Simulation summary

In₂PtRhBa [P4/nmm, #129], neutral platinum vacancy defect, 30-atom supercell, elemental reference states; r2SCAN+SOC (remark: doubtful: it includes the strain energy of another functional's geometry); formation energy E_f 1.75 eV
Nb₂Ta [I4/mmm, #139]; r2SCAN+SOC; volume 18.0 Å3/atom
Ir₂W₃NbTa₄ [Amm2, #38]; rMS-RPBEl; near-Fermi-level density of states (DOS, window half-width ≈ 0.4 eV) 0.675 states/eV per atom
CuY₂As₂ [P6₃/mmc, #194], lutetium dopant on an yttrium site, sublattice concentration 1/12; r2SCAN+SOC; near-Fermi-level density of states (DOS, window half-width ≈ 0.4 eV) 0.300 states/eV per atom
In3GaP4 [Pm-3m]; HSE06 hybrid DFT (remark: doubtful: the cell and its end members may not have kept one structure); mixing energy relative to InP and GaP in the Fm3̄m structure 36.71 meV/atom
ZnMo₂Ti₃ [P4/mmm, #123]; DFT (PBEsol); formation enthalpy -0.15 eV per atom
NiCo₂Fe₂ [R3m, #160], (112̄0) slab, 6.2 Å thick layer; DFT (PBEsol); total magnetic moment per atom 1.89 Bohr magnetons per atom
PdRuSc₂ [P4/mmm, #123], (110) slab, 9.1 Å thick layer; DFT (PBEsol); surface energy γ 1.88 J m-2